Calculated properties

SiGe (0001) [P-6m2], 6.5-Å-thick slab passivated with hydrogen by HSE06@PBE -> electron affinity (EA) 3.22 eV
Al2GaP3 (100) [Imm2], 7.7 Å thick layer by HSE06@PBE -> electron affinity (EA) 4.03 eV
AuAgIn [F-43m] by GGA-PBEsol -> elastic stiffness constant C44 1.24 GPa, polycrystalline Poisson's ratio ν (Hill average) 0.494, longitudinal acoustic velocity (polycrystalline average) 2.903 km s⁻¹
zirconium nitride (10-10) [P6_3/mmc], 8.2 Å thick layer by GGA-PBE -> mean density of states in a window of roughly ±0.2 eV centred on E_F 0.385 states/eV per atom
YSc2N3 [P2/m], neutral Y-on-Sc antisite (site 1 of 3), 24-atom cell by r²SCAN -> average outward relaxation of the first-neighbor shell around the defect 0.060 angstrom, maximum change in position of a host atom 0.068 angstrom
Sn2Si5Ge [P3m1] by PW91 -> mean density of states in a window of roughly ±0.4 eV centred on E_F 0.078 states/eV per atom
GeSiN2O [Cc], (010) surface, 5.7 Å film by HSE06@PBE -> theoretical direct band gap 3.330 eV
ZnO [P42/mnm], (100) surface, 8.3 Å film by PBEsol+D3(BJ) -> theoretical direct band gap 1.389 eV [lab value: bulk ZnO (P63mc): band gap = 3.2 eV (300 K)]
MoVS2Se2 [P-6m2], neutral V vacancy, 24-atom cell by r²SCAN -> mean density of states in a window of roughly ±0.4 eV centred on E_F 0.422 states/eV per atom, net spin magnetic moment per cell 0.024 μB, maximum site-projected spin moment 0.007 μB
ZnCuS2 [P3m1], at a (0001) biaxial strain of +2% by GGA-PBE -> mean density of states in a window of roughly ±0.4 eV centred on E_F 0.522 states/eV per atom
Al4GeO8 (001) [C2/m], 22.7 Å thick layer by HSE06@PBE -> electron affinity (EA) 3.90 eV
GeSb2Se4 [R3m] by HSE -> theoretical energy gap 0.46 eV